According to r2SCAN+U and HSE06, MnW(PO<sub>4</sub>)<sub>2</sub> (P2<sub>1</sub>/m, #11) has a max. polar LO freq. of 1294 cm⁻¹.

At the r2SCAN meta-GGA level, TiCoAs (Pnma, #62) shows an E<sub>f</sub> of -0.76 eV atom⁻¹.

According to r2SCAN+SOC, SrMg<sub>2</sub>BiSb (P3m1, #156) (remark: The undoped crystal's own electrons and holes change the coefficient by 10 μV/K or more up to 10¹⁸ per cm³ at 900 K, and the second set's often at heavier doping and lower temperature too. Those values hang on the gap, and on giving electrons and holes the same relaxation time. r2SCAN usually makes a gap too narrow. HSE06 gives these bands a gap of 0.86 eV) has an intrinsic electrical conductivity in the a direction divided by the relaxation time at 600 K of 0.0046 ×10¹⁸ per Ω m s, an intrinsic electrical conductivity in the a direction divided by the relaxation time at 900 K of 0.11 ×10¹⁸ per Ω m s, an undoped electrical conductivity over relaxation time along the c axis at 600 K of 0.0016 ×10¹⁸ per Ω m s and an undoped electrical conductivity over relaxation time along the c axis at 900 K of 0.040 ×10¹⁸ per Ω m s.

According to r2SCAN meta-GGA, Ca<sub>3</sub>Ni<sub>4</sub>Si<sub>4</sub> (I-43m, #217) has a ħΩ_p of 3.2 eV, a root-mean-square Fermi velocity of 0.32 ×10⁶ m/s, a total DOS at the Fermi level (both spins) of 0.64 per eV per atom, a total e–ph coupling constant of 0.37, an electron–phonon transport coupling constant λ<sub>tr</sub> of 0.37 and a median phonon energy weighted by α_tr²F(ω)/ω of 22 meV.

At the r2SCAN+rVV10 level, stannite Cu2ZnSiTe4 (I-42m) (at 300 K) shows a cutoff frequency for 50% of the phonon heat transport of 35 cm⁻¹ and a cutoff frequency for 90% of the phonon heat transport of 77 cm⁻¹.

At the r2SCAN+SOC level, holes in CuPt-ordered InGaP2 (R3m) shows a Seebeck coefficient at 600 K and a carrier concentration of 1e+18 cm⁻³ of 590 μV K⁻¹, a Seebeck coefficient at 600 K and a carrier concentration of 1e+19 cm⁻³ of 394 μV K⁻¹, a Seebeck coefficient at 600 K and a carrier concentration of 1e+20 cm⁻³ of 210 μV K⁻¹ and a Seebeck coefficient at 600 K and a carrier concentration of 1e+21 cm⁻³ of 83 μV K⁻¹.

At the r2SCAN+U and HSE06 level, Ba<sub>3</sub>Fe<sub>3</sub>TaSi<sub>2</sub>O<sub>14</sub> (P321, #150) shows an ε<sub>inf</sub> of 3.53, a lattice contribution to the static dielectric constant of 9.93, a real part of the refractive index of 1.88, an optical birefringence of 0.074, a reflectance in the transparent region below the gap of 0.093 and an electronic contribution to the polarizability of 36.5 Å³ per formula unit.

At the r2SCAN+U level, CaMnTeO<sub>6</sub> (P312, #149) (T/K = 600) shows an upper cut-off frequency enclosing 50% of the integrated spectral thermal conductivity κ(ω) for 100 nm grains of 104 cm⁻¹ and an upper cut-off frequency enclosing 90% of the integrated spectral thermal conductivity κ(ω) for 100 nm grains of 278 cm⁻¹.

At the r2SCAN meta-GGA level, GaO (P4<sub>1</sub>2<sub>1</sub>2, #92) (T/K = 300) shows an upper cut-off frequency enclosing 50% of the integrated spectral thermal conductivity κ(ω) for 100 nm grains of 70 cm⁻¹ and an upper cut-off frequency enclosing 90% of the integrated spectral thermal conductivity κ(ω) for 100 nm grains of 213 cm⁻¹.

According to r2SCAN meta-GGA, CsCl-type NdTl has a temperature coefficient of resistivity at room temperature of 0.34 % per K, an electrical resistivity at 77 K of 8.3 μΩ-cm, a resistivity of a 8 nm nanowire along the most favorable of the three axes at room temperature of 74 μΩ-cm, a current-weighted carrier mean free path ℓ (300 K) of 11 nm, a Drude scattering time τ at room temperature of 11 fs and an electron thermal conductivity k<sub>e</sub> at room temperature (WF law) of 20 W/(m·K).

According to r2SCAN meta-GGA, Mg<sub>6</sub>Se<sub>5</sub>S (C2/m, #12) has a % change in a per 1% change in cell volume of 0.33, a percentage b-axis strain at 1% volumetric strain of 0.34 and a percent change in lattice parameter c per 1% change in volume of 0.33.

At the r2SCAN+SOC level, YSe<sub>2</sub> (P2<sub>1</sub>/c, #14) (remark: The undoped crystal's own electrons and holes change the coefficient by 10 μV/K or more up to 10¹⁹ per cm³ at 600 K and up to 10¹⁹ at 900 K, and the second set's often at heavier doping and lower temperature too. Those values hang on the gap, and on giving electrons and holes the same relaxation time. r2SCAN usually makes a gap too narrow. HSE06 gives these bands a gap of 0.54 eV) shows a conductivity-to-relaxation-time ratio (undoped, most conductive direction, 300 K) of 0.044 ×10¹⁸ per Ω m s, a conductivity-to-relaxation-time ratio (undoped, most conductive direction, 600 K) of 1.4 ×10¹⁸ per Ω m s, a conductivity-to-relaxation-time ratio (undoped, most conductive direction, 900 K) of 5.4 ×10¹⁸ per Ω m s, an electrical conductivity divided by relaxation time (undoped, second-best conducting axis, 300 K) of 0.023 ×10¹⁸ per Ω m s, an electrical conductivity divided by relaxation time (undoped, second-best conducting axis, 600 K) of 0.79 ×10¹⁸ per Ω m s and an electrical conductivity divided by relaxation time (undoped, second-best conducting axis, 900 K) of 3.1 ×10¹⁸ per Ω m s.